RuIrCo (space group Imm2), -0.8% uniaxial strain along [001] | PBE | maximum first-shell bond length around cobalt 2.677 Å | mean ε_trans 0.193 %
CoFe (space group Imma), under biaxial strain of +0.8% in the (001) plane | PBEsol | maximum first-shell bond length around cobalt 2.813 Å | out-of-plane strain ε⊥ for the (001) orientation -0.518 %
CoFe2Pt (space group Pmm2) | PBE | maximum first-shell bond length around cobalt 2.983 Å
Co3Fe2Pt (space group Cmmm) | PBE | maximum first-shell bond length around cobalt 3.031 Å